| Compound | Space group | System | Method | E_vac − E_VBM [eV] |
|---|---|---|---|---|
| LaOH | No. 166 | (11-20) surface plane, t_film = 10.0 Å | optB86b-vdW | 4.13 |